Simulation summary

Hf3Ta4C7 in C2/m, No. 12, Ta(Hf)⁰ (site 2 of 2), 42 atoms per supercell
functional: r2SCAN+SOC
mean density of states in a window of roughly ±0.4 eV centred on E_F: 0.243 states/eV per atom

La5Sn2Ge in Pbam, (010) surface, 6.3 Å film
functional: r²SCAN
γ_surf: 0.93 J/m2

Nb2Sn3 in Cmce, (010) surface, 10.1 Å film
functional: HSE
mean density of states in a window of roughly ±0.2 eV centred on E_F: 0.455 states/eV per atom

InCrGaF6 in C2, No. 5
functional: HSE
unit-cell edge length a: 5.653 Å
lattice constant b: 9.124 Å
cell length c: 6.014 Å

La3PdGa3Ge2 in P-62m, No. 189
functional: GGA-PBEsol
mean density of states in a window of roughly ±0.4 eV centred on E_F: 0.444 states/eV per atom
G_Hill: 37.26 GPa
Young's modulus (Voigt–Reuss–Hill average): 96.35 GPa
C11: 102.1 GPa
C12: 61.41 GPa
C13: 57.16 GPa

ScRu2Bi, (110) film, thickness ~9 Å, Fe replacing the outermost Ru atoms
functional: GGA-PBEsol
avg. NN distance r_NN: 2.550 Å
geometric thickness (center to center of the outermost atoms): 8.701 Å
nearest-neighbour separation between a substitutional atom and the host film: 2.572 Å

Hf3CoGa3 in C2/m, No. 12
functional: GGA-PBEsol
lowest ω_opt(Γ) (< 0 if imaginary): 54.96 1/cm

Pb2CdSeTe2 in P3m1, No. 156, (11-20) facet, t_film = 10.9 Å
functional: r²SCAN
IP: 5.04 eV

L12 Pt3In, (311) facet, t_film = 7.2 Å
functional: GGA-PBEsol
γ_surf: 1.89 J/m2

LaPdSi in I41md, (110) surface, 12.0 Å film
functional: HSE
remark: doubtful: it includes the strain energy of another functional's geometry
γ_surf: 1.11 J/m2

LaZn2Al2 in I4/mmm, No. 139, Zn(La)⁰, 25 atoms per supercell
functional: GGA-PBEsol
mean density of states in a window of roughly ±0.4 eV centred on E_F: 0.352 states/eV per atom

α-TiAu, Rh(Au), on 1 of 16 sublattice sites
functional: GGA-PBEsol
substitution energy: -0.04 eV

TiRuSi in P-62m, No. 189
functional: GGA-PBEsol
remark: doubtful: the average over energy may be far from the value at the Fermi level itself, and can even change the other way
mean density of states in a window of roughly ±0.4 eV centred on E_F: 0.714 states/eV per atom

V3Ga2 in P4/mbm, (100) surface, 6.5 Å film
functional: BEEF-vdW
remark: doubtful: it includes the strain energy of another functional's geometry
γ_surf: 2.28 J/m2

Ni6InSn in P-6m2, No. 187
functional: GGA-PBEsol
formation energy from the elements: -0.17 eV/atom

KGdTe2 in R-3m, No. 166, V(K)⁰, 28 atoms per supercell
functional: r²SCAN
remark: doubtful
total magnetization of the cell: 48.83 μ_B
largest local spin magnetic moment μ_spin: 6.787 μ_B